{"compound": "GaInZnO₄", "space_group": "R3m", "system": "As_In, ordered structure, neutral defects, concentration 1 × 10²⁰ cm⁻³, directionally averaged", "method": "r2SCAN + T-matrix and Boltzmann transport", "remark": "this method missed its lab check; the real, disordered material conducts heat much less well; probably a little high, from the phonon mesh", "suppression of the phonon thermal conductivity at 300 K [%]": 16, "thermal resistivity increment ΔW (300 K) [m K/kW]": 7.8}
{"compound": "alpha-Al₂O₃", "system": "P_Al, direction-averaged, q = +2, n_def = 1e20 cm⁻³, carrier-phonon scattering not included", "method": "PBEsol (partly with r2SCAN force constants) + T-matrix and Boltzmann transport", "remark": "the same calculation in r2SCAN missed its lab check on dopants that give free carriers; the defect's scattering is probably a little low", "suppression of the phonon thermal conductivity at 300 K [%]": 10, "thermal resistivity increment ΔW (300 K) [m K/kW]": 3.2}
{"compound": "diamond cubic Si", "space_group": "Fd3̄m", "system": "Nb_Si, charge state +1, off-center Nb, free-carrier scattering neglected, defect concentration 1×10²⁰ cm⁻³", "method": "PBEsol (partly with r2SCAN force constants) + T-matrix and Boltzmann transport", "remark": "the same calculation in r2SCAN missed its lab check on dopants that give free carriers; from a small supercell, whose images affect the defect strongly", "suppression of the phonon thermal conductivity at 300 K [%]": 58, "thermal resistivity increment ΔW (300 K) [m K/kW]": 10}
{"compound": "3C-SiC", "space_group": "F-43m", "system": "Pt on C's site, neutral, 1e20 defects/cm³", "method": "PBEsol (partly with r2SCAN force constants) + T-matrix and Boltzmann transport", "remark": "the same calculation in r2SCAN missed its lab check; from a small supercell, whose images affect the defect strongly", "suppression of the phonon thermal conductivity at 300 K [%]": 72, "thermal resistivity increment ΔW (300 K) [m K/kW]": 5.2}
{"compound": "zinc blende AlAs", "space_group": "F4̄3m", "system": "P_Al, neutral defects at 1e20 cm⁻³", "method": "PBEsol (partly with r2SCAN force constants) + T-matrix and Boltzmann transport", "remark": "the same calculation in r2SCAN missed its lab check; from a small supercell, whose images affect the defect strongly; the force constants are rough", "suppression of the phonon thermal conductivity at 300 K [%]": 67, "thermal resistivity increment ΔW (300 K) [m K/kW]": 28}
{"compound": "α-Ge", "system": "C_Ge, neutral defects at 1e20 cm⁻³", "method": "HSE06 (partly with r2SCAN force constants) + T-matrix and Boltzmann transport", "remark": "the same calculation in r2SCAN missed its lab check", "suppression of the phonon thermal conductivity at 300 K [%]": 23, "thermal resistivity increment ΔW (300 K) [m K/kW]": 4.4}
{"compound": "beta-Si3N4", "space_group": "P63/m", "system": "S on N's site, 2c (on the threefold axis) N site, charge +1, no free-carrier scattering, 1e20 defects/cm³, averaged over directions", "method": "PBEsol (partly with r2SCAN force constants) + T-matrix and Boltzmann transport", "remark": "the same calculation in r2SCAN missed its lab check on dopants that give free carriers; the defect's scattering is probably a little low; this method makes the pure crystal's conductivity far too high; a defect's relative effect may be much too large", "suppression of the phonon thermal conductivity at 300 K [%]": 39}
{"compound": "c-BN", "system": "N vacancy, +3 charge state, 1 × 10²⁰ defects per cm³, excluding phonon scattering by free carriers", "method": "r2SCAN + T-matrix and Boltzmann transport", "remark": "this method missed its lab check on dopants that give free carriers; the defect's scattering is probably a little low; a lower structure may have been missed; this charge state may not be the stable one", "suppression of the phonon thermal conductivity at 300 K [%]": 59, "thermal resistivity increment ΔW (300 K) [m K/kW]": 1.8}
{"compound": "zinc-blende GaSb", "space_group": "F-43m", "system": "Sn on Ga's site, charge +1, no free-carrier scattering, 1e20 defects/cm³", "method": "HSE06 (partly with r2SCAN force constants) + T-matrix and Boltzmann transport", "remark": "the same calculation in r2SCAN missed its lab check on dopants that give free carriers; the defect's scattering is probably a little low", "suppression of the phonon thermal conductivity at 300 K [%]": 20, "thermal resistivity increment ΔW (300 K) [m K/kW]": 6.3}
{"compound": "C", "space_group": "Fd-3m", "system": "Ba on C's site, neutral, 1e20 defects/cm³", "method": "PBEsol (partly with r2SCAN force constants) + T-matrix and Boltzmann transport", "remark": "the same calculation in r2SCAN missed its lab check; from a small supercell, whose images affect the defect strongly", "suppression of the phonon thermal conductivity at 300 K [%]": 84, "thermal resistivity increment ΔW (300 K) [m K/kW]": 2.3}
{"compound": "β-Ga₂O₃", "system": "O vacancy, 4-fold coordinated O site, charge state 0, defect density 1e20 cm^-3, isotropic average", "method": "r2SCAN + T-matrix and Boltzmann transport", "remark": "this method missed its lab check; probably a little high, from the phonon mesh; a lower structure may have been missed; this charge state may not be the stable one", "suppression of the phonon thermal conductivity at 300 K [%]": 19, "thermal resistivity increment ΔW (300 K) [m K/kW]": 12}
{"compound": "zinc blende BP", "space_group": "F4̄3m", "system": "O_P, charge state -1, off-center O, free-carrier scattering neglected, defect concentration 1×10²⁰ cm⁻³", "method": "PBEsol (partly with r2SCAN force constants) + T-matrix and Boltzmann transport", "remark": "the same calculation in r2SCAN missed its lab check on dopants that give free carriers; from a small supercell, whose images affect the defect strongly", "suppression of the phonon thermal conductivity at 300 K [%]": 70, "thermal resistivity increment ΔW (300 K) [m K/kW]": 4.8}
{"compound": "B3 AlP", "system": "Ge_P, -1 charge state, 1 × 10²⁰ defects per cm³, excluding phonon scattering by free carriers", "method": "PBEsol (partly with r2SCAN force constants) + T-matrix and Boltzmann transport", "remark": "the same calculation in r2SCAN missed its lab check on dopants that give free carriers; the defect's scattering is probably a little low", "suppression of the phonon thermal conductivity at 300 K [%]": 42, "thermal resistivity increment ΔW (300 K) [m K/kW]": 8.8}
{"compound": "cubic BAs", "system": "Ge_As, -1 charge state, 1 × 10²⁰ defects per cm³, excluding phonon scattering by free carriers", "method": "PBEsol (partly with r2SCAN force constants) + T-matrix and Boltzmann transport", "remark": "the same calculation in r2SCAN missed its lab check on dopants that give free carriers; the change in the bonds probably reaches beyond the atoms calculated", "suppression of the phonon thermal conductivity at 300 K [%]": 38, "thermal resistivity increment ΔW (300 K) [m K/kW]": 0.49}
{"compound": "cubic In₂O₃", "system": "C_In, C displaced from the C2 In site (C_i–V_In-like), q = +1, without phonon-carrier scattering, 1×10²⁰ defects/cm³", "method": "PBEsol (partly with r2SCAN force constants) + T-matrix and Boltzmann transport", "remark": "the same calculation in r2SCAN missed its lab check on dopants that give free carriers; the defect's scattering is probably a little low; rough, as an atom is too loosely held to be harmonic", "suppression of the phonon thermal conductivity at 300 K [%]": 34, "thermal resistivity increment ΔW (300 K) [m K/kW]": 40}
{"compound": "zinc blende GeSi", "system": "Bi_Si, ordered structure, +1 charge state, defect concentration 1×10²⁰ cm⁻³, electron-phonon scattering neglected", "method": "PBEsol (partly with r2SCAN force constants) + T-matrix and Boltzmann transport", "remark": "the same calculation in r2SCAN missed its lab check on dopants that give free carriers; from a small supercell, whose images affect the defect strongly; the real, disordered material conducts heat much less well", "suppression of the phonon thermal conductivity at 300 K [%]": 66, "thermal resistivity increment ΔW (300 K) [m K/kW]": 18}